1. Pb4S2SeTe [Cmmm], +1% uniaxial strain along [010]: GGA-PBEsol first-shell Se bond distance (max.) 3.024 Å, avg. transverse strain εT -0.066 %
2. cubic intermetallic Zr3Ag [Pm-3m], ε_biax = -1.5% in the (001) plane, all other strains zero: MACE-MPA-0 (machine-learned potential) lowest zone-center optical phonon frequency (negative if imaginary) 106.2 cm-1
3. tetragonal Pd2InSb (palladium indium antimonide) [P4/mmm]: GGA-PBEsol E_form -0.37 eV atom⁻¹
4. tetragonal Sr2PbTiO6 (strontium lead titanium oxide) [P4mm]: PET-MAD-S 1.6 (machine-learned potential) V/N 13.9 Å3/atom
5. tetragonal BaLi2Se2 (barium lithium selenide) [I4/mmm]: DFT-LDA computed Eg^dir 1.434 eV
6. orthorhombic Ag2Te (silver telluride) [Cmce]: r²SCAN ρ 7.959 g/cm3, mean nearest-neighbour distance 2.890 Å, lattice constant a 5.055 Å, unit cell dimension b 7.484 Å, lattice parameter c 7.574 Å, minimum nearest-neighbour distance for Ag 2.890 Å [observed: Ag2Te (orthorhombic): density 8.4 g/cm³ (298 K)]
7. monoclinic NbW2MoSi8 (niobium tungsten molybdenum silicide) [P2/m]: PET-MAD-S 1.6 (machine-learned potential) E_form -0.38 eV atom⁻¹
8. Cd6S3Se2Te [P3m1]: SevenNet-l3i5 (machine-learned potential) lowest zone-center optical phonon frequency (negative if imaginary) 20.43 cm-1
9. TaW2MoSe8 [Pmm2]: GFN1-xTB (tight binding) DOS within ~0.4 eV of EF 0.288 states/eV per atom, isotropic shear modulus μ (Hill approximation) 32.58 GPa, Young's modulus (Voigt–Reuss–Hill average) 81.35 GPa
10. orthorhombic MgGeO2 [Amm2]: MACE-MPA-0 (machine-learned potential) V/N 12.9 Å3/atom
11. trigonal Ge5Si3 [P3m1], +1.2% uniaxial strain parallel to [1-100]: GGA-PBEsol avg. transverse strain εT -0.227 %
12. SnSi [F-43m], -4.5% biaxial strain in the (111) plane: PBE+D3 computed energy gap 0.25 eV
13. monoclinic K2CrF5 (potassium chromium fluoride) [C2/m]: r²SCAN maximum local spin moment 2.850 μ_B
14. rhombohedral Mg3ZnSi2O8 [R-3m], (0001) biaxial strain, ε = +0.8%: GGA-PBE (remark: doubtful) harmonic average of the effective mass of holes over crystal directions 1.418 mₑ
15. Ru2CoNiSi8 [P2/m]: PET-OMat-S (machine-learned potential) isotropic shear modulus μ (Hill approximation) 34.17 GPa, Young's modulus (Voigt–Reuss–Hill average) 95.57 GPa, ν_VRH 0.398, longitudinal sound speed in the polycrystalline material 6.172 km/s, vt (polycrystal) 2.536 km/s, Debye temperature ΘD from the average sound velocity 353.1 K
16. hexagonal Ge3Si [P-6m2], -3% uniaxial strain parallel to [0001]: r²SCAN energy relative to the unstrained structure 11.91 meV/atom, applied uniaxial stress (σ > 0 for tension) -5.578 GPa